DFT results

PET-OMat-S (machine-learned potential) predicts that Co3Pb2Al in I4/mmm has an E_form of 0.32 eV/atom.
r2SCAN meta-GGA predicts that Ag2GaAsSe4 in I-4 has an E_form of -0.23 eV/atom.
HSE06 hybrid DFT gives Ti2Nb4Ni9 in C2/m (remark: doubtful: it includes the strain energy of another functional's geometry) an E_form of -0.12 eV/atom.
MACE-MPA-0 (machine-learned potential) predicts that NiCo2Ge2 in P4/mbm has an E_form of -0.10 eV/atom.